formula, symmetry, system, functional, mean distance to the nearest neighbour [Å], distance between the film's outermost nuclei [Å], shortest distance between two atoms [Å]
AlHfN2F, P-6m2, "(11-20) surface, 10.0 Å film", DFT (PBE), 1.868, 11.52, 1.727
tetragonal ordered In₀.₇₅Ga₀.₂₅Te, "I4̄2m, tetragonal", "(100) facet, 12.4 Å film", r2SCAN meta-GGA, 2.875, 11.44, 2.627